First-principles data

Crystal & Space group & Case & Method & Remark & Result \\
\hline
rhombohedral RbSmSe$_2$ (10$\bar{1}$1)/cubic GaAs (110) interface & - & - & r2SCAN+rVV10 & - & ideal work of separation (W$_{sep}$) 0.192 J m-2; shortest nearest-neighbor distance across the interface 3.34 Å; interface dipole -0.730 eV \\
hexagonal C (0001)/rhombohedral CsGeI$_3$ (11$\bar{2}$0) interface & - & - & r2SCAN+rVV10 & this method failed a lab check: work of separation & ideal work of separation (W$_{sep}$) 0.136 J m-2 \\
junction between AgNbO$_3$ and NaSbO$_3$, strained to SrTiO$_3$ (001) & - & - & a dielectric-dependent hybrid + SOC & - & E$_v$(AgNbO$_3$) - E$_v$(NaSbO$_3$) 1.57 eV; calculated band gap E$_g$ of AgNbO$_3$ 2.18 eV; calculated band gap E$_g$ of NaSbO$_3$ 3.31 eV \\
NiCo$_3$ & No. 51 & (001) facet & r2SCAN & - & surface energy 2.38 J m-2 \\
cubic TaC (100)/W (100) (Pm$\bar{3}$n) interface & - & - & r2SCAN+rVV10 & - & ideal work of separation (W$_{sep}$) 3.93 J m-2; shortest nearest-neighbor distance across the interface 2.28 Å; Φ(TaC) − Φ(W) -1.49 eV \\
Hf$_3$N$_2$ & No. 167 & - & r2SCAN+rVV10 & - & rigidity modulus 142 GPa; Young modulus 352 GPa \\
K on CdSe(0001) & - & - & r2SCAN with HSE06 band edges & this method failed a lab check: a barrier's change between two contacts on one III–V crystal; this method failed a lab check: a barrier's change between two nitrides or other such compounds on Si or Ge & E$_c$ − E$_F$ at the interface 0.146 eV; E$_F$ − E$_v$ at the interface 1.27 eV \\
hexagonal Ru (10$\bar{1}$1)/tetragonal ZrSiO$_4$ (110) interface & - & - & r2SCAN+rVV10 & this method failed a lab check: work of separation & ideal work of separation (W$_{sep}$) 1.46 J m-2 \\
tetragonal MgF$_2$ (110)/cubic Ag$_2$MoO$_4$ (110) stack & - & - & r2SCAN+rVV10 with HSE06 band edges & - & E$_v$(MgF$_2$) - E$_v$(Ag$_2$MoO$_4$) -4.04 eV; E$_c$(MgF$_2$) - E$_c$(Ag$_2$MoO$_4$) 2.09 eV \\
P-3m1 ZrS2(0001) on Fd-3m C(100), fit 4 & - & - & r2SCAN+rVV10 & - & shortest nearest-neighbor distance across the interface 1.77 Å \\
orthorhombic CuSe$_2$ (001)/orthorhombic AlGaN$_2$ (010) [wurtzite (10-10)] & - & - & r2SCAN+rVV10 with HSE06 band edges & this method failed a lab check: a barrier's change between two metals on one substrate & E$_c$ − E$_F$ at the interface 1.39 eV; E$_F$ − E$_v$ at the interface 3.00 eV \\
P4/nmm HfSiS(001) on Fm-3m BaO(100) & - & - & r2SCAN+rVV10 & - & shortest nearest-neighbor distance across the interface 3.31 Å; interface dipole 1.36 eV \\